Computed values

compound; space group; case; theory; remark; result
gaseous SiBr2I; -; name: dibromoiodosilyl radical; r2SCAN-D4//ωB97X-D3(BJ); not checked against measurements; "vertical ionisation energy (VIE) 8.44 eV; EA_v 2.02 eV; adiabatic electron affinity (AEA) 2.96 eV; vertical detachment energy (VDE) of the anion 3.53 eV"
glassy InGaZnO4; -; "O atom (bonded to 2 In, 1 Ga and 1 Zn; 2.82 Å from the defect) at interstitial H (charge -1; as a hydroxyl; nearest metals Ga at 2.3 Å, In at 2.8 Å, In at 2.9 Å, In at 3.2 Å and In at 3.3 Å)"; LAK on r2SCAN geometries; "such values missed their lab check; a learned potential made the glass; it may ionize in a larger cell; metals trap two of the electrons, and in HSE06 such forms are almost never as stable as charge +1"; ¹⁷O C_Q 2.19 MHz
Sc-doped wurtzite GaN with Sc on 8.33% of cation sites; -; (0001) thin film, 0% epitaxial strain, one Ga44Sc4N48 SQS supercell, lowest unconstrained path found for ferroelectric switching of 48 f.u.; LDA; not checked against measurements; ferroelectric switching barrier 110.2 meV per formula unit
gaseous Ge(vinyl)⁻; -; anion of: vinylgermanium; ωB97M-V//ωB97X-D3(BJ); -; ground-state multiplicity 3
scandium trialuminide (Al3Sc); Pm-3m, #221; Cr diffusion via vacancies, replacing aluminum, with an aluminum-site vacancy as its partner; r2SCAN; not checked against measurements; solute–vacancy binding energy (positive = attractive) -0.04 eV
gaseous ZrCl(NMe2)2⁻; -; singlet, anion of: chlorobis(dimethylamido)zirconium; r2SCAN-D4//ωB97X-D3(BJ); -; electronic energy difference (triplet minus singlet) 0.13 eV
zinc-blende Ge0.5Si0.5; F-43m, #216; Si-site Re, ordered structure, -1 charge state; r2SCAN; -; off-center displacement of Re 0.00 Å
anatase polymorph of TiO2; -; (001)-oriented film under +3% biaxial strain, space group P41212; PBEsol; not checked against measurements; "softest optical mode frequency at Γ (24 atoms per cell, LO-TO splitting not included) 45 cm⁻¹; maximum optical phonon frequency at Γ (24-atom cell, LO–TO splitting neglected) 758 cm⁻¹"
first activated complex formed when an aqueous OH⁻ ion breaks the gallium–arsenic bond of the GaAs model compound Ga(OH)2(H2O)-AsH2; -; "2 further explicit waters, etchant at 1 mol/L, hydrolysis; at this point: Ga-O forms and Ga-As breaks"; B3LYP-D4/C-PCM; -; "length of the Ga–As bond to the leaving group 3.365 Å; unsigned wavenumber of the imaginary mode 71 cm⁻¹; internuclear distance of the nascent Ga–O bond 1.998 Å; entering group–reaction centre–leaving group angle 73 degrees"
baddeleyite (zirconia); -; interstitial Al atom, chemical potentials referenced to the elemental phases; r2SCAN with HSE06 band edges; "a lower state may be missing; not checked against measurements"; "formation energy with the Fermi level at midgap -1.58 eV; ground-state defect charge for E_F − E_V = E_g/2 3 e"
pristine Ru(0001); -; "NH3 adsorbed on a full inhibitor layer of bis(dimethylamino)dimethylsilane (bound by SiMe2(NMe2)2 → SiC6H17N2* + ½ H2; 1.9 per nm²), 1.57 nm² periodic slab, gas held at 10 Pa"; transition-state theory on optB88-vdW//r2SCAN+rVV10; "r2SCAN+rVV10 missed its lab check on layers' densities and losses; the reference surface relaxed to a lower form"; log10 θ_eq of the intact molecule at 250 °C, neglecting reactions -8.3
SiH2Br on the Si-terminated (110) surface of Mo3Si; -; -; RPBE//rev-vdW-DF2; the same calculation in rev-vdW-DF2 missed its lab check; ΔE_f (vs. SiH4(g), HBr(g), H2(g)) -1.40 eV
In-doped wurtzite AlN with In on 41.7% of cation sites; -; zero external stress, single Al28In20N48 SQS cell, concerted ferroelectric switching via layered hexagonal geometry; r2SCAN; not checked against measurements; "ferroelectric switching barrier 356.2 meV per formula unit; energy of the switched state relative to the initial state, with the dopant sites unchanged -1.3 meV per formula unit; P_s = ΔP/2 along the c axis 123.0 μC cm⁻²"
reactant-side complex along the gas-phase abstraction path from TaCl5 + CH3 to TaCl4 + CH3Cl; -; spin multiplicity 2; ωB97M-V//ωB97X-D3(BJ); "not checked against measurements; strong spin-orbit coupling is left out"; enthalpy relative to the separated reactants at 298 K -22.5 kJ/mol
N2H4 adsorbate on a hydroxylated α-Al2O3(0001) surface with a bridging OH coverage of 15.3 per nm²; -; 0.73 intact molecules per nm²; rev-vdW-DF2//r2SCAN+rVV10; not checked against measurements; adsorbate binding energy E_b (more negative = stronger binding) -0.66 eV
anatase TiO2 with 1 Sc for Ti and 1 Sb for Ti in 8 formula units; -; lowest arrangement found, stress-free, space group Cm, the ideal anatase cell's axes a ≤ b, single domain at 0 K and fixed strain; r2SCAN+rVV10 with PBEsol's Born charges and ε∞; "this method missed its lab check; a very soft mode makes the permittivity uncertain along one axis; functionals disagree over twofold along one direction; the cell is polar, so this may be a frozen ferroelectric's response"; "directionally averaged static relative permittivity ε_r 74.2; ε_a(0) 137; b-axis static k value 64.0; zero-frequency relative permittivity for E ∥ c 21.3"
isolated Mo adatom on Mo-doped Ta(110) (25% substitution in the first layer); -; -; RPBE; "the same calculation in r2SCAN+rVV10 missed its lab check on metal adatoms; the added element's arrangement is assumed"; adatom adsorption energy, E_ads = E(slab+atom) − E(slab) − E(atom) -4.876 eV
diamond cubic silicon; Fd-3m, #227; H-C pair (H_i–C_Si), charge -1, C3v symmetry, local vibrational mode: the 2nd highest of 4, a bend or wag of H across its bond to C, 2-fold degenerate; HSE06 at r2SCAN's lattice; -; ω_harm (64-site cell, 1 k-point) 1026 cm⁻¹
atomic F adsorbed on Ge(110), with one H on each top Ge atom; -; coverage 0.74 per nm²; RPBE-D3//r2SCAN+rVV10; "not checked against measurements; at best metastable, as a reacted form is lower in r2SCAN+rVV10; a bond of the surface opens"; "adsorbate binding energy E_b (more negative = stronger binding) -2.88 eV; adsorption energy referenced to half a gas-phase F2 molecule -1.91 eV"
Si–Ge bond oxidation in Si(SiH3)2(OH)-GeH3 (SiGe model cluster) by aqueous HO2⁻; -; multistep oxidation in 1 M etchant with 3 extra explicit solvent waters; B3LYP-D4/C-PCM; "this method missed its lab check; ωB97M-V's barriers for Ge and SiGe are far above those from measured etch rates"; Gibbs energy change at 25 °C on going from the structure at the foot of the ωB97M-V barrier to the one at its top 7.2 kJ/mol
hexagonal lanthanum oxide; -; La-site Mn, spin magnetic moments of 3 and 4 μB in charge states +1 and 0, respectively, metastable in charge state 0; HSE06; "one charge is never the lowest (negative U); such values missed their lab check"; "relaxation energy in charge state +1, from the equilibrium geometry of charge state 0 1.47 eV; S (q = +1, from the q = 0 geometry) 38; effective mode energy in charge state +1, one-dimensional +1/0 configuration coordinate 35 meV; relaxation energy in charge state 0, from the equilibrium geometry of charge state +1 1.65 eV; S (q = 0, from the q = +1 geometry) 46; effective mode energy in charge state 0, one-dimensional +1/0 configuration coordinate 33 meV"
the aqueous cleavage of the Si-O bond of Si(OSiH3)2F-OSiH3 (a cluster model of SiO2) by HF with H3O⁺; -; 3 further explicit waters, etchant at 1 mol/L, its parts already together, associative path; ωB97M-V/SMD//B3LYP-D4; "this method missed its lab check; the change with temperature is unreliable"; "Δ‡G at 80 °C (greatest increase from the reactants or any preceding local minimum) 75.3 kJ/mol; log₁₀(k_TST/s⁻¹) per bond (80 °C, [preassociated etchant] = 1 M) 1.7"
N on O's site in amorphous In-Ga-Zn oxide (In:Ga:Zn = 4:1:1); -; at an O site originally bonded to In at 2.05 Å, In at 2.18 Å, In at 2.26 Å, In at 2.46 Å; r2SCAN; "a learned potential made the glass; not checked against measurements, and a related check on crystals missed; one site in one model"; trap level E_t − E_v (+/-) 1.01 eV
Ca-Hf co-doped wurtzite AlN with 8.33% Ca and 8.33% Hf on the cation sites; -; (0001) layer biaxially strained by -1%, one Al40Ca4Hf4N48 quasirandom cell, no configurational averaging; LDA; the same calculation in r2SCAN+rVV10 missed its lab check; "high-frequency dielectric constant perpendicular to the c axis 4.93; ε_∞,∥ 5.20"
pristine Cu(111); -; "reaction CH3S* + H2O → MeSH + OH* at a full inhibitor layer of methanethiol (bound by MeSH → CH3S* + ½ H2; 6.1 per nm²), cell footprint 1.48 nm²"; optB88-vdW//r2SCAN+rVV10; "r2SCAN+rVV10 missed its lab check on layers' densities and losses; a higher saddle may lie on the way; a lower path may exist"; "energy barrier with respect to the adsorbed state 0.89 eV; E_TS relative to the separated reactants 0.62 eV"
gas-phase reaction SnCl3(OSiMe3) → SnCl3 + OSiMe3; -; -; a collision-limit estimate on PBE0-D3(BJ); not checked against measurements; "upper bound on log10(k∞/s⁻¹) at 200 °C -20.2; upper bound on log10(k∞/s⁻¹) at 300 °C -13.2; upper bound on log10(k∞/s⁻¹) at 400 °C -8.3"
non-crystalline Ga-Zn oxide of metal composition Ga:Zn = 2:1; -; "Zn atom (neighbours O at 1.92, 1.96, 1.97 and 1.98 Å; nearest metal Ga at 2.87 Å; 4.61 Å from the defect) at an O vacancy (charge +1; the missing O was bonded to 3 Ga; nearest metals Ga at 1.6 Å, Ga at 1.9 Å, Ga at 2.1 Å, Zn at 3.2 Å and Ga at 3.2 Å)"; HSE06 on r2SCAN geometries; "not checked against measurements; a learned potential made the glass; the isotropic part lacks core polarization; this form is never the stable one in HSE06"; "contact hyperfine coupling to the Zn-67 nucleus 9.3 MHz; ⁶⁷Zn hyperfine tensor eigenvalue closest to zero 8.0 MHz; principal ⁶⁷Zn hyperfine coupling constant of intermediate magnitude 8.4 MHz; ⁶⁷Zn hyperfine tensor eigenvalue of greatest magnitude 11.4 MHz"
α-quartz silica; P3221, #154; Si self-interstitial, spin magnetic moments of 0 and 1 μB in charge states +2 and +1, respectively, metastable in charge state +1; r2SCAN; such energies were too low in their lab check; "vertical emission energy for radiative electron capture at charge state +2 0.91 eV; vertical photoionization energy for electron emission from charge state +1 3.97 eV; vertical emission energy for radiative hole capture at charge state +1 2.63 eV; E_opt (vertical), hole photoionization to the valence band from charge +2 5.69 eV"
GaAs (F-43m) at 6.25% Si occupancy of the Ga site (1.4×10²¹ Si atoms per cm³); -; periodic dopants in the neutral charge state, lattice vectors of the r2SCAN-relaxed undoped host, spin-orbit effects omitted; LAK on r2SCAN geometries; "the same calculation in HSE06 missed its lab check; the sampled k-points may miss some valleys"; "blue shift of the absorption edge of the undoped host at the same electron concentration in jellium 0.743 eV; optical effective mass of the undoped host with the same number of electrons added in a jellium background 0.248 m_0; bare plasma energy of the jellium-doped host at the same electron density 2.76 eV"
an intermediate of the gas-phase ligand exchange HfI4 + AlCl3 → HfClI3 + AlCl2I; -; singlet, with both the old and the new bonds; PW6B95-D3(BJ)//ωB97X-D3(BJ); not checked against measurements; enthalpy relative to the separated reactants at 298 K -105.7 kJ/mol
elementary step SiClI2* + * → SiI2* + Cl* on C54-TiSi2(111) with Si termination; -; -; harmonic transition-state theory on r2SCAN+rVV10//rev-vdW-DF2; the same calculation in rev-vdW-DF2 missed its lab check on barriers; "log10(k_f/s⁻¹) at 200 °C 9.8; log10(k_f/s⁻¹) at 300 °C 10.3; log10(k_f/s⁻¹) at 400 °C 10.6; log10 of the backward rate constant in site⁻¹ s⁻¹ at 300 °C and unit coverages 10.5"
clean molybdenum (110) surface; -; ordered monolayer of the carboxylic acid C12H24O3 (R-COOH → RCOO* + ½ H2, R = 11-hydroxyundecyl); optB88-vdW on rev-vdW-DF2 geometries; "not checked against measurements; a small difference, which magnifies errors; at one density or more, a carboxylate has bent over, and binds through its carbon too"; "energy change per molecule added on taking the packing density from 3.58 to 4.09 per nm² (negative if energy is released) -3.2 eV; energy change per molecule added on taking the packing density from 4.09 to 4.77 per nm² (negative if energy is released) -3.1 eV"